{"compound": "ZrRb2F6", "space_group": "P-3m1", "method": "LDA", "enthalpy of formation [eV per atom]": -3.61}